formula & symmetry & case & functional & density of states within about 0.2 eV of the Fermi level [states/eV per atom] \\
\hline
Nb6PtGa & Pm-3 & on the lattice of Mo6PtGa & DFT (LDA) & 1.331 \\
W₃NbC₄ & Amm2 & - & r2SCAN+SOC & 0.375 \\